First-principles data

interstitial C near the interface of amorphous HfO2 on amorphous In3GaZn2O8, 0.9 Å into the amorphous In3GaZn2O8 from interface 2, bonded to 3 O at charge +4, bonded to 1 In + 2 O at charge +2, Fermi level at the VBM of amorphous In3GaZn2O8, against graphite by HISS (remark: one site in one model; not converged with the cell's size; not checked against measurements) -> formation energy of the +2 charge state -3.26 eV
α-cristobalite SiO<sub>2</sub> (101) with silanol number α<sub>OH</sub> = 4.9 nm⁻² (single silanols), C atom (in C4H11NSi; bonded to 3 H and N) of the adsorbed product of the step O-SiMe2(NMe2)* + H → O-SiMe2(NMeCH2)* + H2 (earlier: SiMe2(NMe2)2 binds at O-H and loses NMe2 as HNMe2), adsorption density 0.61 nm⁻² by HSE06 ΔSCF on r²SCAN+rVV10 geometries (remark: not checked against measurements; the product may have lower forms) -> C 1s BE shift referenced to C attached to 3 H and one N in BDMADMS vapor 0.23 eV